At the HSE level, Zr₂N (No. 136) shows an electronic density of states near the Fermi level (within about 0.2 eV) of 0.326 states/eV per atom.